compound, space group, case, functional, result
La5Mo2O12, P1, "(010) slab, outermost layer 2 La, subsurface 4 O, from the bulk band edges", r²SCAN+U, CBM depth below vacuum 1.1 eV
Cu2MgSnTe4, I-42m, "vacant Sn site (VSn), Δμ at the growth limit of lowest defect ΔHf", r²SCAN+rVV10 with HSE06 band edges, formation energy at the VBM for charge state +2 2.07 eV; formation energy at the VBM for charge state +1 2.38 eV; formation energy at the VBM for charge state -2 3.81 eV; formation energy at the VBM for charge state -3 4.59 eV; formation energy at the VBM for charge state -4 6.18 eV
RbBe2P3O10, C2/c, "F on the O site (FO), 8f (0.17, 0.07, 0.86), growth conditions giving the lowest defect formation energy", r²SCAN with HSE06 band edges, formation energy at the VBM for charge state +1 -2.51 eV; formation energy at the VBM for charge state 0 2.51 eV; formation energy at the VBM for charge state -1 6.61 eV
ZrMo2O8 (zirconium molybdate), C2/m, "neutral vacant Mo site (VMo), Mo-rich regime", r²SCAN+rVV10, total magnetic moment change ΔM 0.0 Bohr magnetons